Calculated properties

At the PBEsol with spin–orbit coupling level, CoSbTe in Pmn21 shows a plasma frequency along the a axis of 2.7 eV, a plasma energy ħω_p in the b direction of 1.9 eV and a Drude plasma energy ħω_p in the c direction of 2.3 eV.
At the r2SCAN+rVV10 level, Sr$_5$Si$_2$P$_6$ in Pbam, no. 55 shows an ω$_{max}$ of 463 cm^-1, a highest LO phonon frequency at Γ of 463 cm^-1, a mean vibrational frequency of 204 cm^-1, a θ$_D$ (from mean phonon frequency) of 391 K, a maximum phonon gap width Δω$_{max}$ of 28 cm^-1 and a vibrational energy at 0 K of 37.9 meV per atom.
According to DFT (PBEsol), Cu3Au-type Mn$_3$Sb has a ρ (I ∥ a) at 300 K of 37 μΩ cm and a c-axis resistivity at 300 K of 27 μΩ cm.
At the r2SCAN meta-GGA level, SrAu$_2$Al$_2$ in P4/nmm, no. 129 shows a linear strain along a (%) per 1% increase in volume of 0.37 and a percent change in lattice parameter c per 1% change in volume of 0.26.
According to r2SCAN+U, zincochromite (ZnCr$_2$O$_4$) (at 300 K) has a phonon thermal conductivity (κ$_{ph}$) of 46 W/m·K, an isotopically pure lattice thermal conductivity of 48 W/m·K, a lattice thermal conductivity κ$_L$ for 100 nm grains of 17 W/m·K, a phononic thermal diffusivity of 16 mm²/s, an isochoric heat capacity Cv of 2.91 MJ/(m³ K) and a specific-heat-weighted anharmonic phonon linewidth in percent of frequency of 0.54.
According to r2SCAN meta-GGA, SrMg$_2$FeH$_8$ in P$\bar{3}$m1, no. 164 has an α$_e$ of 2.16, a stabilisation energy of the electron polaron of 141 meV, an e⁻ polaron eff. mass of 1.2 m₀, a Fröhlich α (holes) of 6.62 and an average longitudinal optical (LO) phonon energy of 63 meV.
According to r2SCAN meta-GGA, SrZn$_2$N$_2$ in P$\bar{3}$m1, no. 164 has a Zn–N nearest-neighbor distance of 2.12 Å and a Sr–N nearest-neighbor distance of 2.67 Å.
At the HSE06 with spin–orbit coupling level, negative charge carriers (e⁻) in La$_2$N$_2$Se in C2/c, no. 15 shows a thermopower S with 1e+18 carriers/cm³ at 600 K of -636 uV/K, a thermopower S with 1e+19 carriers/cm³ at 600 K of -442 uV/K, a thermopower S with 1e+20 carriers/cm³ at 600 K of -269 uV/K and a thermopower S with 1e+21 carriers/cm³ at 600 K of -127 uV/K.
According to r2SCAN meta-GGA, EuCoOS in P6$_3$mc, no. 186 (at 300 K) has a 50% thermal conductivity accumulation frequency at 100 nm grain size of 82 cm^-1 and a 90% thermal conductivity accumulation frequency at 100 nm grain size of 132 cm^-1.
At the r2SCAN+U level, Y$_2$CoRhO$_6$ in P2$_1$/c, no. 14 shows a frequency of the strongest IR mode of 581 cm^-1, an intensity of the strongest infrared line of 1129 km/mol, a total integrated IR intensity of 7163 km/mol and a largest ω$_{LO}$ among the polar modes of 666 cm^-1.
According to r2SCAN meta-GGA, Ti$_6$O in P$\bar{3}$1m, no. 162 has a ρ (I ∥ a) at 300 K of 96 μΩ cm and a c-axis resistivity at 300 K of 42 μΩ cm.
At the HSE06 with spin–orbit coupling level, AgCuZrTe$_3$ in C2/m, no. 12 shows a σ/τ (no doping, third principal direction, T = 300 K) of 2.8e-05 ×10¹⁸ per Ω m s, a σ/τ (no doping, third principal direction, T = 600 K) of 0.013 ×10¹⁸ per Ω m s and a σ/τ (no doping, third principal direction, T = 900 K) of 0.13 ×10¹⁸ per Ω m s.